{"formula": "α-cristobalite SiO2(101) with 4.9 F per nm²", "case": "etch step (*O)3SiF + H(g) → (*O)2SiHF + *O• (H• breaking the Si-O back bond, from the Si side), 1.63 nm² cell", "xc": "rev-vdW-DF2//r²SCAN+rVV10", "remark": "not checked against measurements", "energy change on adsorption of the intact reactant (negative if bound) [eV]": -0.07}